DFT results

At the PET-OMat-S (machine-learned potential) level, Au substituting for Hg in Ag2HgSnSSe3 (Cm) (1 in 4) shows a ΔE_sub of 0.72 eV.

At the MS-B86bl level, the neutral Y_i defect in Y5Rh2Pt (#69) (32-atom host supercell) shows an average DOS within approximately ±0.4 eV of the Fermi level of 0.793 states/eV per atom.

At the OFR2 level, TaNb3Ir8 (#1) shows an average DOS within approximately ±0.4 eV of the Fermi level of 0.679 states/eV per atom.

According to SevenNet-0 (machine-learned potential), BaPt2In (#166) has a VRH shear modulus G of 23.12 GPa, a Hill-averaged Young's modulus of 62.47 GPa, a second-order elastic constant C11 of 125.2 GPa, a second-order elastic constant C12 of 65.84 GPa, a second-order elastic constant C13 of 36.97 GPa and a second-order elastic constant C33 of 107.0 GPa.

According to BEEF-vdW, Ni (#166) has an average DOS within approximately ±0.2 eV of the Fermi level of 1.752 states/eV per atom, a Fermi velocity averaged over the Fermi surface of 2.165 10⁵ m/s, a spin polarization near E_F of -81.79 % and a highest spin moment of any atom of 0.642 Bohr magnetons. In experiments on Ni (fcc, Fm-3m), the ordered moment is 0.6 μB (for Ni, 0 K, neutron diffraction).

At the HSE12s level, Hf4GaSnN2 (#187) shows a computed E_gap of 0.00 eV.

According to EAM (force field), ZrPtNi3Pd (#160) has a VRH shear modulus G of 55.92 GPa, a Hill-averaged Young's modulus of 153.1 GPa, a highest Γ-point phonon frequency of the simulation cell of 380.6 cm-1, a Poisson's ratio (Hill) of 0.369, a speed of sound (longitudinal, polycrystalline) of 4.862 km s⁻¹ and an aggregate shear-wave velocity V_S of 2.217 km s⁻¹.

According to r2SCAN+D3(BJ), Cu7Al6 (#166) has an enthalpy of formation of -0.15 eV atom⁻¹.